formula & case & theory & remark & result \\
\hline
clean W(110) surface & dichlorobis(cyclopentadienyl)hafnium adsorbed on a full inhibitor layer of butanethiol (bound by BuSH → C4H9S* + ½ H2; 6.1 per nm²), 1.48 nm² cell, gas at 10 Pa & transition-state theory on rev-vdW-DF2//r²SCAN+rVV10 & not checked against measurements; with estimated vibrations & log10(equilibrium coverage) of the molecularly adsorbed species at 250 °C, as a fraction of sites and with reactions neglected -11.4 \\
bare TiN(100) & MoO2Cl2 adsorbed on a full inhibitor layer of pyrrole (bound by pyrrole → C4H4N* + ½ H2; 3.9 per nm²), less one molecule per cell,, 1.78 nm² cell, gas at 10 Pa & transition-state theory on optB88-vdW//r²SCAN+rVV10 & not checked against measurements; with estimated vibrations & log10(equilibrium coverage) of the molecularly adsorbed species at 400 °C, as a fraction of sites and with reactions neglected 0.0 \\
clean Ru(0001) surface & tricarbonyl(trimethylenemethane)ruthenium adsorbed on a full inhibitor layer of hexafluoroacetylacetone (enol) (bound by Hhfac → C5HO2F6* + ½ H2; 2.5 per nm²), 1.57 nm² cell, gas at 10 Pa & transition-state theory on r²SCAN+rVV10 & not checked against measurements; with estimated vibrations & log10(equilibrium coverage) of the molecularly adsorbed species at 250 °C, as a fraction of sites and with reactions neglected -9.7 \\
amorphous MoO3 with 4.1 OH per nm² (a model of molybdenum's native oxide), carrying the product of O-H* + Ru(acac)2(CO)2 → O-Ru(acac)(CO)2* + Hacac & H2 adsorbed, 1.46 nm² cell, gas at 10 Pa & transition-state theory on optB88-vdW//r²SCAN+rVV10 & not checked against measurements; one patch of a glass that a learned potential made; the precursor's own reaction is doubtful & log10(equilibrium coverage) of the molecularly adsorbed species at 250 °C, as a fraction of sites and with reactions neglected -7.6 \\
amorphous WO3 surface bearing 4.1 OH groups per square nanometer, a model of the native oxide on W metal & H2O adsorbed on a full inhibitor layer of butylphosphonic acid (bound by BuPO3H2 + OH* → PC4H10O3* + H2O; 1.4 per nm²), 1.46 nm² cell, gas at 10 Pa & transition-state theory on HSE06-D3(BJ)//r²SCAN+rVV10 & r2SCAN+rVV10 missed its lab check on layers' densities and losses; one patch of a glass that a learned potential made & log10(equilibrium coverage) of the molecularly adsorbed species at 250 °C, as a fraction of sites and with reactions neglected -6.8 \\
chlorinated m-HfO2(-111) (2.3 terminal Cl/nm², 6.9 bridging Cl/nm²) & MoF6 adsorbed, 1.31 nm² cell, gas at 10 Pa & transition-state theory on ωB97M-V//r²SCAN+rVV10 & not checked against measurements; includes the strain of a crowded layer & log10(equilibrium coverage) of the molecularly adsorbed species at 250 °C, as a fraction of sites and with reactions neglected -8.9 \\
α-cristobalite SiO2(101) with 4.9 Cl per nm² & methoxo(methyl)bis(methylcyclopentadienyl)hafnium adsorbed, 1.63 nm² cell, gas at 10 Pa & transition-state theory on r²SCAN+rVV10 & not checked against measurements & log10(equilibrium coverage) of the molecularly adsorbed species at 250 °C, as a fraction of sites and with reactions neglected -9.1 \\
disordered RuO2 on Ru(0001) with an OH density of 3.8 nm⁻² (ruthenium native-oxide model) & H2O adsorbed on a full inhibitor layer of aniline (bound by aniline + OH* → C6H6N* + H2O; 3.8 per nm²), 1.57 nm² cell, gas at 10 Pa & transition-state theory on optB88-vdW//r²SCAN+rVV10 & r2SCAN+rVV10 missed its lab check on layers' densities and losses; its electronic state is in doubt; one patch of a glass that a learned potential made & log10(equilibrium coverage) of the molecularly adsorbed species at 250 °C, as a fraction of sites and with reactions neglected -2.7 \\